[ωB97X-D3(BJ)] gaseous SeMe(vinyl)⁻, doublet, in loosely held pieces, anion of: methyl(vinyl)selenium (remark: the ion is at best metastable): stockholder (Hirshfeld) charge on Se = -0.58 e, Hirshfeld atomic spin population of selenium = 0.00
[ωB97X-D3(BJ)] gaseous Se(NMe2)(OH)⁻, doublet, anion of: (dimethylamido)(hydroxo)selenium: stockholder (Hirshfeld) charge on Se = -0.19 e, Hirshfeld charge on the NMe2 ligand = -0.38 e, Hirshfeld charge on the OH ligand = -0.43 e, Hirshfeld atomic spin population of selenium = 0.55, Hirshfeld spin density on the NMe2 ligand = 0.24, sum of Hirshfeld spin populations on O and H of the hydroxo ligand = 0.21
[ωB97X-D3(BJ)] gaseous Se(iPr), name: isopropylselenium: stockholder (Hirshfeld) charge on Se = 0.00 e, iPr group charge (Hirshfeld) = 0.01 e, Hirshfeld atomic spin population of selenium = 0.91, Hirshfeld spin population on the isopropyl ligand = 0.09
[ωB97X-D3(BJ)] gaseous Se(vinyl)2, name: divinylselenium: stockholder (Hirshfeld) charge on Se = 0.08 e, least positive Hirshfeld charge on one vinyl ligand = -0.05 e, most positive Hirshfeld charge on one vinyl ligand = -0.03 e
[ωB97X-D3(BJ)] gaseous SeCl(OiPr)⁺, doublet, cation of: chloro(isopropoxo)selenium (remark: the ion is at best metastable): stockholder (Hirshfeld) charge on Se = 0.64 e, stockholder (Hirshfeld) charge on Cl = 0.12 e, total Hirshfeld charge of the OCH(CH₃)₂ fragment = 0.24 e, Hirshfeld atomic spin population of selenium = 0.63, Hirshfeld atomic spin population of chlorine = 0.12, Hirshfeld spin population on the isopropoxide ligand = 0.25
[ωB97X-D3(BJ)] gaseous Se(OMe)⁻, singlet, anion of: methoxoselenium: stockholder (Hirshfeld) charge on Se = -0.62 e, net Hirshfeld charge on the methoxide ligand = -0.38 e
[ωB97X-D3(BJ)] gaseous SeO2Br2, name: dibromodioxoselenium: stockholder (Hirshfeld) charge on Se = 0.59 e, partial charge per O atom (Hirshfeld) = -0.31 e, partial charge per Br atom (Hirshfeld) = 0.02 e
[ωB97X-D3(BJ)] gaseous Se(OH)2⁻, doublet, anion of: dihydroxoselenium: stockholder (Hirshfeld) charge on Se = -0.24 e, net Hirshfeld charge per coordinated OH group = -0.38 e, Hirshfeld atomic spin population of selenium = 0.70, Hirshfeld spin population on each OH ligand = 0.15
[ωB97X-D3(BJ)] gaseous SeH(vinyl)⁺, doublet, cation of: hydrido(vinyl)selenium: stockholder (Hirshfeld) charge on Se = 0.50 e, partial charge (Hirshfeld) of the lone H on central Se = 0.12 e, Hirshfeld charge on the vinyl group = 0.38 e, Hirshfeld atomic spin population of selenium = 0.59, Hirshfeld spin density on the terminal H of the central Se atom = 0.01, Hirshfeld α − β electron population of the CH=CH₂ ligand = 0.39